Computed values

Q: What does r2SCAN+rVV10 give for orthorhombic V2MoO6F4 (#42)?
A: The net magnetic moment is 0.00 μB per atom.